Simulation summary

Ac2SiBr2, neutral V_Br in a sheet, vs. pure elements, 35 atoms/cell by PET-OMat-S (machine-learned potential) => energy of formation 3.24 eV
Ti2PSb (P63/mmc), Sn substituting for Sb, 1 in 8 by MVS => D(E) averaged from about 0.4 eV below to about 0.4 eV above EF 0.494 states/eV per atom
tetragonal ordered In0.4Al0.6P (No. 119), neutral In_Al (site 2 of 2), 30-atom host supercell by AM05 => calculated width of the largest electronic gap close to EF 1.413 eV, calculated energy gap between occupied and unoccupied states 1.413 eV
FeAlSi (I4mm), neutral Fe-on-Si antisite, 27-atom cell by HSE12s => D(E) averaged from about 0.4 eV below to about 0.4 eV above EF 0.223 states/eV per atom, spin polarisation near the Fermi level -13.60 %, total magnetic moment per cell 15.07 μB, maximum local spin moment 3.161 μB
monoclinic ordered In0.875Ga0.125S (No. 6) by PBEsol+D3 (remark: doubtful: it relaxed to a cell whose proportions differ from the given one's by over 8%) => enthalpy of formation -0.70 eV atom⁻¹
Zr2S3 (P-31c), neutral Zr vacancy (site 1 of 3), 40-atom cell by optPBE-vdW => D(E) averaged from about 0.4 eV below to about 0.4 eV above EF 0.394 states/eV per atom
orthorhombic CsPS3 (No. 71), neutral V_S (5-fold site), vs. pure elements, 40 atoms/cell by HSE06 (remark: doubtful: it includes the strain energy of another functional's geometry) => energy of formation 0.95 eV
trigonal HfPtSe2Te2 (No. 164), Bi_Te, site fraction 1/8 by r2SCAN+rVV10 => a-axis lattice constant 3.815 Å, cell length c 11.96 Å, mean dopant–neighbour distance over the 3 closest atoms 2.981 Å, relative change in volume per atom -1.180 %
tetragonal ZrTiPd2Cu2Al2 (No. 115), neutral Cu_Ti, vs. pure elements, 32 atoms/cell by r2SCAN => energy of formation 1.61 eV
cubic Mg7Au (No. 225) by rMS-RPBEl (remark: doubtful) => D(E) averaged from about 0.4 eV below to about 0.4 eV above EF 0.483 states/eV per atom
B2 cobalt monoaluminide, In_Al, site fraction 1/16 by OFR2 (remark: doubtful: it includes the strain energy of another functional's geometry) => substitution energy E_sub 2.13 eV
hexagonal barium nickel trioxide (BaNiO3) (No. 186), Au_Ni, site fraction 1/6 by HSE06 => calculated width of the largest electronic gap close to EF 1.281 eV, calculated energy gap between occupied and unoccupied states 1.259 eV, total magnetic moment per cell 1 μB, maximum local spin moment 0.804 μB
monoclinic W2Mo3S4Se6 (No. 8), sheet, 1L by r2SCAN+D3(BJ) => E_vac − E_VBM 5.66 eV
Sb2SeTe2 (P-1), neutral Sb-on-Te antisite (site 1 of 3), 30-atom cell, from the pure elements by PET-OMat-S+D3(BJ) (machine-learned potential) => energy of formation 0.71 eV
Heusler HfPd2Sn by OFR2 (remark: doubtful: it includes the strain energy of another functional's geometry) => enthalpy of formation -0.69 eV atom⁻¹
rhombohedral Al4HfZr2C6 (No. 166), neutral Al_Hf, vs. pure elements, 52 atoms/cell by r2SCAN+SOC (remark: doubtful: it includes the strain energy of another functional's geometry) => energy of formation 4.20 eV